First-principles data

| crystal | case | theory | remark | result |
|---|---|---|---|---|
| amorphous InGaZnO4 with a low mass density of 5.53 g cm⁻³ | O atom (bonded to 1 In and 2 Ga; 3.89 Å from the defect) at an O vacancy holding one H (charge +1; as H on metal; the missing O was bonded to 3 In and 1 Zn; nearest metals In at 1.8 Å, In at 2.5 Å, In at 2.8 Å, In at 2.9 Å and Zn at 3.0 Å) | r2SCAN | not checked against measurements; a learned potential made the glass; without the cell's charged background, about 0.2 eV higher per unit of positive charge; with the core hole its sign may differ | O 1s binding energy shift without final-state effects, relative to the O average in the defect-free film 0.72 eV; ΔEB(O 1s, initial state) with respect to the same site in the defect-free cell -0.03 eV |
| methylated a-SiO2 representing SiOCH, with surface densities of 2.8 nm⁻² for Si-CH3 and 1.4 nm⁻² for OH | reaction O-[C3H9Si]* + AlCl3 → O-AlCl2* + [C3H9Si]Cl at a full inhibitor layer of (dimethylamino)trimethylsilane (bound by SiMe3(NMe2) + H* → SiC3H9* + C2H7N; 0.7 per nm²), surface cell area 1.45 nm² | r2SCAN+rVV10 | one patch of a glass that a learned potential made; the slab may have a lower form | reacting Si···Cl separation at the transition state 2.61 Å; reacting Al···O separation at the transition state 1.80 Å; reacting Si···O separation at the transition state 2.34 Å; reacting Al···Cl separation at the transition state 2.17 Å |